{"compound": "Cl_i in a-In-Ga-Zn-O (In:Ga:Zn = 5:1:6)", "system": "at a site where it rests at charge -1 as a chloride ion, with Cl bonded to Zn at 2.42 Å, Ga at 2.69 Å, Zn at 2.75 Å, In at 2.85 Å, Fermi level at the conduction band minimum, against ½Cl2", "method": "r2SCAN", "remark": "a learned potential made the glass; not checked against measurements; one site in one model", "defect formation energy, q = -1 [eV]": -1.04}
{"compound": "the reaction SiH2* → SiH* + H* on Si-terminated hexagonal MoSi2(10-11)", "method": "harmonic transition-state theory on optB88-vdW//rev-vdW-DF2", "remark": "the same calculation in rev-vdW-DF2 missed its lab check on barriers; no saddle was found on the path", "log10(kf/s⁻¹) at 200 °C": 12.8, "log10(kf/s⁻¹) at 300 °C": 13.0, "log10(kf/s⁻¹) at 400 °C": 13.0, "log₁₀(k_−1/s⁻¹), reverse step, per site with θ = 1 for each reacting adsorbate, T = 300 °C": 8.4}
{"compound": "gas-phase reaction Al(CH3CH(CH2)CH3)Br2 → Al(CH3)Br2 + CH3CHCH2", "method": "optB88-vdW//PBE0-D3(BJ)", "remark": "not checked against measurements", "enthalpy of reaction at 298 K [kJ/mol]": 73.4}
{"compound": "magnesium- and oxygen-doped cubic rocksalt AlN (4.17% of cation sites and 4.17% of anion sites, respectively)", "system": "fully relaxed, single Al₄₆Mg₂N₄₆O₂ SQS", "method": "LDA", "remark": "not checked against measurements", "lattice parameter a [Å]": 4.020}
{"compound": "ZrCp2Me2 adsorbed on bare Cu(111)", "system": "not dissociated, surface concentration 1.14E14 cm-2", "method": "r2SCAN+rVV10", "net Bader charge of the adsorbate [e]": 0.04, "ΔΦ [eV]": -1.10}
{"compound": "a-In–Ga–Zn–O with cation ratio In:Ga:Zn = 1:2:1", "system": "In atom (neighbours O at 2.10, 2.21, 2.28 and 2.46 Å; nearest metal Ga at 2.87 Å; 2.55 Å from the defect) with the most spin in its sphere at an O vacancy holding one H (charge 0; as H on metal; the missing O was bonded to 1 In and 2 Ga; nearest metals Ga at 1.9 Å, In at 2.6 Å, Ga at 2.7 Å, In at 3.0 Å and In at 3.6 Å)", "method": "r2SCAN", "remark": "not checked against measurements; a learned potential made the glass; this method's Ga and In couplings were 30 to 70% too small in two measured radicals; the isotropic part lacks core polarization; this form is never the stable one in HSE06", "Fermi contact term for ¹¹⁵In [MHz]": 7409, "principal hyperfine parameter Aii of ¹¹⁵In (smallest in magnitude) [MHz]": 7318, "A_mid(¹¹⁵In) (hyperfine principal value of intermediate magnitude) [MHz]": 7328, "¹¹⁵In hyperfine coupling tensor principal component (largest in magnitude) [MHz]": 7582}
{"compound": "CH₃C(N)NCH(CH)CH₂(ads) on CoAl(110) with Al/Co termination", "method": "optB88-vdW//rev-vdW-DF2", "remark": "the same calculation in rev-vdW-DF2 missed its lab check", "formation energy referenced to gas-phase CH₄, NH₃ and H₂ [eV]": 4.78}
{"compound": "SiMe3(NMe2) adsorbed on TiN(111), with a full layer of NH in the places of the next N", "system": "coverage 1.08 per nm², intact", "method": "r2SCAN+rVV10", "remark": "an idealized termination", "min. d(H···N), H-bond with surface N-H as the donor [Å]": 2.19}
{"compound": "TiSb2", "space_group": "I4/mcm", "system": "r2SCAN structure", "method": "r2SCAN + SOC + Boltzmann transport with a constant mean free path", "remark": "not checked against measurements", "[ρ(B) − ρ(0)]/ρ(0) (orbital, B ⊥ J, mean of three axes, Bλ = 100 T nm) [%]": 2.6, "[ρ(B) − ρ(0)]/ρ(0) (orbital, B ⊥ J, mean of three axes, Bλ = 1000 T nm) [%]": 97, "orbital Δρ/ρ (B ∥ I, three-axis average, Bℓ = 100 T nm) [%]": 1.8, "orbital Δρ/ρ (B ∥ I, three-axis average, Bℓ = 1000 T nm) [%]": 35}
{"compound": "2×1 dimer-reconstructed (100) face of Si₀.₅Ge₀.₅, with one H bonded to each dimer atom, once it has adsorbed 3.3 × 10¹⁴ O cm⁻²", "system": "reaction O(g) → O(surface), surface unit cell of 1.23 nm²", "method": "HSE06//r2SCAN+rVV10", "remark": "r2SCAN+rVV10 missed its lab check on metals; a rebuilt layer, which a real surface needn't reach; one random arrangement of the alloy", "average ΔE of reaction over the coverage range from zero to the present coverage [eV]": -6.36}
{"compound": "WSi₂ (tungsten disilicide)", "space_group": "I4/mmm, no. 139", "system": "C11b structure, uniaxial tension along [001], all other stress components relaxed", "method": "r2SCAN", "remark": "not checked against measurements; in r2SCAN an instability sets in before the peak", "engineering strain corresponding to the ideal tensile strength [%]": 17.5}
{"compound": "alpha-aluminum oxide", "space_group": "R-3c, no. 167", "system": "carbon on the oxygen site (C(O)), charge +3, C1 symmetry, local vibrational mode: the 2nd highest of 2, an asymmetric O-C-O stretch", "method": "PBEsol at r2SCAN's lattice", "remark": "its lab check passed, but had no case like this; may lie within the host's longitudinal optical band", "mode frequency (harmonic) [cm^-1]": 933}
{"compound": "Si₀.₇₅Ge₀.₂₅(001)/SiO₂ interface with Si₀.₇₅Ge₀.₂₅ pseudomorphically strained to Si", "system": "Si dangling bond (backed by two Si and one Ge, a centre of the Pb family) near the interface, 0.9 Å into the Si0.75Ge0.25 from interface 1, total charge 0, reaction: Si-H + H′2 → Si-H′ + HH′", "method": "HSE06 + transition-state theory with a kT/h prefactor", "remark": "one path at one site in one model; this method missed its lab check", "order of magnitude, log10(k/s⁻¹), of the forward rate with zero-point vibrational energy correction at 125 °C": -18.5, "order of magnitude, log10(k/s⁻¹), of the forward rate with zero-point vibrational energy correction at 400 °C": -5.5, "log10(k_reverse [s⁻¹]) at 125 °C, incl. ZPE": -17.1, "log10(k_reverse [s⁻¹]) at 400 °C, incl. ZPE": -4.6}
{"compound": "monoclinic gallium(III) oxide", "system": "oxygen self-interstitial (Oᵢ), charge +1, spin 1/2, about C1 symmetry, nucleus: O with 1 O at 1.31 Å and 2 Ga at 2.05 to 2.06 Å, part of the defect, 1.31 Å from the atom with the most spin", "method": "HSE06", "Np↑ − Np↓ in the atom's PAW sphere [electrons]": 0.349}
{"compound": "Mo (110), bare", "system": "reaction MoOCl4 → MoOCl3* + Cl*, 1.12 nm² surface unit cell", "method": "RPBE//r2SCAN+rVV10", "remark": "not checked against measurements", "reaction energy from the separated reactants to the adsorbed products [eV]": -4.44}
{"compound": "Ti", "space_group": "P63/mmc", "system": "I2 stacking fault on (0001)", "method": "PBEsol on r2SCAN geometries", "remark": "not checked against measurements", "planar fault energy [mJ/m²]": 324}
{"compound": "NO adsorption complex on OH-covered amorphous HfO₂, with 6.7 OH groups/nm²", "system": "not dissociated, surface concentration 0.84E14 cm-2", "method": "r2SCAN+rVV10", "remark": "one small patch, and a learned potential made the glass", "net Bader charge of the adsorbate [e]": -0.04, "adsorption-induced change in vacuum level, ΔE_vac [eV]": -0.04, "adsorbate magnetic moment, Hirshfeld spin analysis, magnitude [μ_B]": 0.93}
{"compound": "P42/nmc-phase HfO₂ with 12.5% Si on the cation sublattice, dopants filling neighbouring cation planes one by one, the planes normal to the b axis of the polar phase", "system": "no applied stress or strain, modeled with a Hf₂₈Si₄O₆₄ cell", "method": "LDA", "remark": "the same calculation in r2SCAN+rVV10 missed its lab check", "mean static relative permittivity at constant strain": 28.7, "smallest eigenvalue of the static εr tensor at zero strain change": 25.9, "middle eigenvalue of the static dielectric tensor at fixed strain": 26.6, "largest principal static dielectric constant at fixed strain": 33.5}
{"compound": "Sr-Hf co-doped wurtzite AlN with 8.33% Sr and 8.33% Hf on the cation sites", "system": "stress-free, Al₄₀Sr₄Hf₄N₄₈ SQS supercell, one configuration, monodomain", "method": "PBEsol", "remark": "not checked against measurements", "piezoelectric stress coefficient e33 [C/m²]": 1.59, "piezoelectric stress coefficient e31 [C/m²]": -0.62, "piezoelectric stress coefficient e15 [C/m²]": -0.39, "effective thin-film piezoelectric coefficient e31,f [C/m²]": -1.26}
{"compound": "methylated a-SiO₂ (SiOCH model) with 2.8 Si-CH₃ and 1.4 OH per nm²", "system": "reaction OH* + OctSH → C8H17S* + H2O (OctSH = 1-octanethiol), 2.90 nm² surface unit cell", "method": "HSE06-D3(BJ)//r2SCAN+rVV10", "remark": "not checked against measurements; one patch of a glass that a learned potential made; the slab may have a lower form", "reaction energy from the separated reactants to the adsorbed products [eV]": -0.21, "overall energy change of reaction from isolated reactants to isolated products [eV]": -0.08, "reaction energy for desorption of the gaseous product [eV]": 0.13}
{"compound": "gaseous Mo(CO)5(PMe3)", "system": "name: pentacarbonyl(trimethylphosphine)molybdenum", "method": "r2SCAN-D4//ωB97X-D3(BJ)", "remark": "not checked against measurements; more diffuse functions might bind the anion more; the ion is at best metastable", "vertical photodetachment energy of the anion [eV]": 0.44}
{"compound": "gaseous CF3CF=CHF⁻", "system": "doublet, anion of: (Z)-1,2,3,3,3-pentafluoropropene", "method": "ωB97X-D3(BJ)", "remark": "the ion is twisted about the double bond; the ion is at best metastable", "zero point energy (ZPE) [eV]": 1.033}
{"compound": "(10-10)-oriented AlN whose outermost Al atoms each carry one OH and whose outermost N atoms each carry one H", "system": "Hf atom (bonded to 4 Cl, and to 2 O of the surface) of intact adsorbed HfCl4, θ = 1.08 nm⁻²", "method": "HSE06 ΔSCF on r2SCAN+rVV10 geometries", "remark": "its lab check passed, but had no case like this; the surface is metastable, as it has a lower form; its calibration, in a metal, may not carry over; less sure for a transition metal in a compound", "Hf 4f7/2 core ionization energy (relative to the vacuum level of the surface with no adsorbate, calibrated using one experimental peak) [eV]": 21.96}
{"compound": "Rh(CH₂CHCHCH₂)* → Rh(CH₂CHCCH₂)* + H* on Rh(111)", "method": "harmonic transition-state theory on optB88-vdW//rev-vdW-DF2", "remark": "the same calculation in rev-vdW-DF2 missed its lab check on barriers", "log10(kf/s⁻¹) at 200 °C": 6.7, "log10(kf/s⁻¹) at 300 °C": 7.7, "log10(kf/s⁻¹) at 400 °C": 8.5, "log₁₀(k_−1/s⁻¹), reverse step, per site with θ = 1 for each reacting adsorbate, T = 300 °C": 6.7}